Computed values

When the calcium lead selenide CaPbSe2 (R-3m, #166) is calculated with DFT-PBEsol (remark: without LO-TO splitting), the highest Γ-point phonon frequency is 196 cm-1.